Calculated properties

In$_{2}$SnI$_{6}$ in R3 by rev-vdW-DF2 -> formation energy -0.74 eV atom⁻¹
WCo$_{3}$Ni$_{4}$ in I4/mmm by EAM (force field) -> isotropic shear modulus μ (Hill approximation) 47.98 GPa, polycrystalline Young's modulus (Hill) 132.9 GPa, second-order elastic constant C$_{11}$ 204.8 GPa, second-order elastic constant C$_{12}$ 194.8 GPa, second-order elastic constant C$_{13}$ 179.6 GPa, second-order elastic constant C$_{33}$ 211.1 GPa
In$_{6}$N$_{2}$P$_{3}$As in P3m1 by r2SCAN -> second-order elastic constant C$_{44}$ 28.06 GPa, ν (Hill average) 0.316, H$_{V}$ (empirical estimate) 4.867 GPa, longitudinal sound velocity v$_{l}$ (polycrystalline) 4.699 km/s, polycrystalline shear wave velocity 2.438 km/s, Θ$_{D}$ (elastic) 287.5 K
Pb$_{3}$Nb$_{2}$TiO$_{9}$ in P$\bar{3}$m1 by r2SCAN -> density of states within about 0.4 eV of the Fermi energy 0.307 states/eV per atom, isotropic shear modulus μ (Hill approximation) 62.47 GPa, polycrystalline Young's modulus (Hill) 168.7 GPa, second-order elastic constant C$_{11}$ 267.2 GPa, second-order elastic constant C$_{12}$ 143.2 GPa, second-order elastic constant C$_{13}$ 155.7 GPa